According to rev-vdW-DF2, a scheelite-type CaMoO<sub>4</sub>(0 0 1) slab (8.5 Å thick) (remark: doubtful: it includes the strain energy of another functional's geometry) has a surface formation energy of 0.61 J m-2.
According to r2SCAN+rVV10, a FeGa<sub>3</sub>Sc<sub>4</sub>(1 1 0) slab in P4/mmm (9.1 Å thick) (remark: doubtful: it includes the strain energy of another functional's geometry) has a surface formation energy of 1.48 J m-2.
At the DFT-HSE06 level, Sr2TiGaO6 in Fm-3m shows a near-Fermi-level density of states (DOS, window half-width ≈ 0.4 eV) of 0.437 states/eV per atom.
According to DFT-PBEsol, a Ca<sub>4</sub>Sr<sub>3</sub>Zn(1 1 0) slab in P4/mmm (11.0 Å thick) has a work function of 2.68 eV.
According to DFT-r2SCAN, neutral interstitial hydrogen in FrYPo2 in #194 (supercell of 32 atoms) has a maximum host-atom displacement of 0.130 Å.
According to DFT-PBEsol, In substituting for Ti (site 3 of 3) in layered Li<sub>2</sub>O<sub>7</sub>Ti<sub>3</sub> (1 out of 12) has an energy of substitution of 7.18 eV.
According to SevenNet-0 (machine-learned potential), Cr substituting for Fe in FeCo2Ni in P4/mmm (1 in 8) has an energy of substitution of -0.11 eV.
At the DFT-r2SCAN level, CrPdPtRh in Pm shows a near-Fermi-level density of states (DOS, window half-width ≈ 0.4 eV) of 0.819 states/eV per atom and a largest atomic spin magnetic moment of 2.786 Bohr magnetons.
According to PET-OMAD-S (machine-learned potential), the (11-20) surface of Ca2RhAl in R3m (4.2 Å film) has a surface formation energy of 0.76 J m-2.
According to r2SCAN+SOC, CCuGaLaOs<sub>2</sub> in P4mm (remark: doubtful: it includes the strain energy of another functional's geometry) has an enthalpy of mixing ΔH<sub>mix</sub> from the P4/mmm end members LaOs<sub>2</sub>Ga<sub>2</sub>C and LaOs<sub>2</sub>Cu<sub>2</sub>C of -74.17 meV atom⁻¹.
At the DFT-PBEsol level, an AsMnSe(0 0 1) slab in P2<sub>1</sub>/c (10.7 Å thick) shows a work function of 4.85 eV.
According to r2SCAN+SOC, the neutral Sr vacancy (8-fold site) in In<sub>2</sub>PSr<sub>8</sub> in P-1 (33-atom supercell, referenced to the pure elements) (remark: doubtful: it includes the strain energy of another functional's geometry) has a ΔE<sub>f</sub> of 1.24 eV.
At the DFT-r2SCAN level, BaZn2Al5 in Immm shows a lattice parameter a of 4.268 Å, a lattice parameter b of 7.343 Å, a c of 10.19 Å, a density of 4.191 g/cm³, a mean nearest-neighbour distance of 2.660 Å and a minimum atomic pair distance r<sub>min</sub> of 2.521 Å.
According to DFT (LDA), Sr substituting for Mo in A15 Mo3Si in Pm-3n (1 in 24) has a near-Fermi-level density of states (DOS, window half-width ≈ 0.4 eV) of 0.518 states/eV per atom.
At the DFT-r2SCAN level, BaCaIr<sub>2</sub>O<sub>8</sub> in C2 shows a near-Fermi-level density of states (DOS, window half-width ≈ 0.4 eV) of 0.432 states/eV per atom, a spin polarisation near the Fermi level of 67.60 % and a largest atomic spin magnetic moment of 0.551 Bohr magnetons.
At the r2SCAN+rVV10 level, the neutral Mn vacancy in MnO<sub>3</sub>Zn<sub>2</sub> in Cc (cell size N<sub>atoms</sub> = 36) shows a net spin magnetization integrated over the cell of 3 Bohr magnetons and a largest atomic spin magnetic moment of 4.092 Bohr magnetons.
At the MS1 level, a Bi<sub>4</sub>Pt<sub>2</sub>Rh(0 0 1) slab in C2/m (6.1 Å thick) (remark: doubtful) shows a near-Fermi-level density of states (DOS, window half-width ≈ 0.2 eV) of 0.659 states/eV per atom.
At the HISS level, a FLuO<sub>3</sub>Se(0 1 0) slab in P2<sub>1</sub>/m (6.9 Å thick) shows a valence band maximum below the vacuum level of 8.10 eV.
At the DFT-HSE06 level, the neutral Ga vacancy (site 3 of 6) in AlGa<sub>6</sub>Sb<sub>7</sub> in P1 (28-atom supercell, referenced to the pure elements) (remark: doubtful: it includes the strain energy of another functional's geometry) shows a ΔE<sub>f</sub> of 3.01 eV.
According to DFT-r2SCAN, Ni substituting for Co in CoMnV<sub>6</sub> in P4/mmm (1 out of 4) has a near-Fermi-level density of states (DOS, window half-width ≈ 0.4 eV) of 0.860 states/eV per atom.
At the AM05 level, In2AlGaSe4 in Pm shows a reciprocal of the direction-averaged inverse hole effective mass of 0.435 mₑ and an enthalpy of mixing ΔH<sub>mix</sub> from the Pmn21 end members InGaSe<sub>2</sub> and InAlSe<sub>2</sub> of 1.784 meV atom⁻¹.
According to DFT-PBEsol, a Ga<sub>5</sub>Ti<sub>4</sub>V(1 1 0) slab in P4/mmm (7.7 Å thick) has a work function of 4.13 eV.
At the DFT (LDA) level, a neutral Al vacancy (site 3 of 3) in Al3PAs2 in C2 (48-atom cell, from the pure elements) (remark: doubtful: it includes the strain energy of another functional's geometry) shows a ΔE<sub>f</sub> of 4.64 eV.
According to HISS+SOC, a LiSSb(0 1 0) slab in P2<sub>1</sub>/m (19.6 Å thick) (remark: doubtful: it includes the strain energy of another functional's geometry) has a surface formation energy of 0.48 J m-2.